KNbSe3 (potassium niobium selenide) [P21/c] was studied in r²SCAN+rVV10, where its bulk modulus equals 18 GPa. MnTiO3 (manganese(II) titanate) [Pnma] was studied in r²SCAN+U, where its bulk modulus equals 205 GPa. In experiments on it, the bulk modulus is 227 GPa (perovskite (MnTiO3-III), single crystal, high-pressure phase, extrapolated to zero pressure, diamond-anvil single-crystal XRD). Within GGA-PBEsol, Y8TiN6 (yttrium titanium nitride) [R-3] is found to have a bulk modulus of 105 GPa. KInW2O8 [P-3m1] was studied in r²SCAN, where its bulk modulus equals 37 GPa. ZnFeO4 (zinc iron oxide) [P2/c] was studied in r²SCAN, where its bulk modulus equals 158 GPa. Within r²SCAN, the Ti-V compound Ti4V3 [P21/m] is found to have a bulk modulus of 112 GPa. Within r²SCAN, GdAuTe2 (gadolinium gold telluride) [P-421m] is found to have a bulk modulus of 46 GPa. Sc3GaC (scandium gallium carbide) [Pm-3m] was studied in r²SCAN+rVV10, where its bulk modulus equals 109 GPa. NbMo4 [C2/m] was studied in r²SCAN, where its bulk modulus equals 253 GPa. Within GGA-PBEsol, HoTaC2 [R-3m] is found to have a bulk modulus of 231 GPa. Within r²SCAN, the Mn-Ni compound MnNi5 [C2/m] is found to have a bulk modulus of 186 GPa. Within r²SCAN+rVV10, ordered BeSnAs0.5P1.5 [C2] is found to have a bulk modulus of 78 GPa. Within r²SCAN, the Ti-Ta-Tc compound TiTaTc2 [Fm-3m] is found to have a bulk modulus of 244 GPa. Within r²SCAN, AgPN2 [I-42d] is found to have a bulk modulus of 198 GPa. Within r²SCAN, BaCaMg [I4mm] is found to have a bulk modulus of 16 GPa. CuAs2O6 [C2/m] was studied in r²SCAN, where its bulk modulus equals 156 GPa.